body-centered cubic elemental silver / GFN1-xTB (tight binding) / energy relative to the R-3m structure 36.92 meV/atom
h-magnesia / r2SCAN (remark: doubtful: it includes the strain energy of another functional's geometry) / energy relative to the R-3m structure -3.72 meV/atom
GST124 (#160) / LAK (remark: doubtful: it includes the strain energy of another functional's geometry) / energy relative to the R-3m structure -133.2 meV/atom
ordered PbS0.5Se0.5 (#25) / PBE / energy relative to the R-3m structure 10.35 meV/atom
tolbachite (CuCl2) (C2/m) / PET-OMat-S (machine-learned potential) (remark: doubtful: it includes the strain energy of another functional's geometry) / energy relative to the R-3m structure -80.76 meV/atom
L12 Ag3Au (#221) / r2SCAN (remark: doubtful: it includes the strain energy of another functional's geometry) / energy relative to the R-3m structure -26.24 meV/atom
silver bismuth disulfide (#123) / PET-OMat-S (machine-learned potential) / energy relative to the R-3m structure 90.11 meV/atom
4H-silicon carbide / optB86b-vdW (remark: doubtful: it includes the strain energy of another functional's geometry) / energy relative to the R-3m structure -753.1 meV/atom
CaC2-III (C2/m) / r2SCAN / energy relative to the R-3m structure -51.87 meV/atom
sodium bismuth sulfide (#141) / LDA (VWN) (remark: doubtful: it includes the strain energy of another functional's geometry) / energy relative to the R-3m structure 16.26 meV/atom
ordered Hf0.5Zr0.5O2 (#65) / PBEsol / energy relative to the R-3m structure 6.99 meV/atom
TiS (F-43m) / MACE-MPA-0 (machine-learned potential) / energy relative to the R-3m structure 419.1 meV/atom
HfO4Sn (#65) / r2SCAN / energy relative to the R-3m structure -167.6 meV/atom
LCO (#186) / r2SCAN (remark: doubtful: it includes the strain energy of another functional's geometry) / energy relative to the R-3m structure 21.34 meV/atom
NaCoO2 (P-3m1) / PBEsol / energy relative to the R-3m structure 49.14 meV/atom
HfNbO4 (#65) / PBEsol (remark: doubtful: it includes the strain energy of another functional's geometry) / energy relative to the R-3m structure -39.91 meV/atom
ScHO2 (P21/m) / MACE-MPA-0+D3(BJ) (machine-learned potential) / energy relative to the R-3m structure -23.46 meV/atom
lonsdaleite (carbon) (#194) / LCBOP (force field) (remark: doubtful: it includes the strain energy of another functional's geometry) / energy relative to the R-3m structure 38.86 meV/atom
gallium(III) phosphide (#187) / PET-MAD-S 1.6 (machine-learned potential) / energy relative to the R-3m structure 529.4 meV/atom
CuAu-ordered In0.5Ga0.5Sb / PBE+D4 (remark: doubtful: it includes the strain energy of another functional's geometry) / energy relative to the R-3m structure -70.12 meV/atom
2H-Si0.5Ge0.5 / PBE / energy relative to the R-3m structure 20.88 meV/atom
CaGe2 (Cmmm) / PET-OMat-S (machine-learned potential) / energy relative to the R-3m structure 99.56 meV/atom
ordered Si0.5Sn0.5 (#186) / SevenNet-l3i5 (machine-learned potential) / energy relative to the R-3m structure 5.66 meV/atom
ordered Hf0.5Zr0.5Se2 (#14) / PBEsol / energy relative to the R-3m structure -138.1 meV/atom